At the r2SCAN meta-GGA level, Hg4CdS5 [R3m] (remark: without LO-TO splitting) shows a highest phonon wavenumber at q = 0 (without LO–TO splitting) of 286 cm⁻¹.